First-principles data

RbCd3PdO5 (space group P2/m)
functional: r²SCAN
E_form: -1.0 eV per atom

SbSBrCl6 (space group Fmm2, orthorhombic)
functional: r2SCAN+D4
E_form: -0.6 eV per atom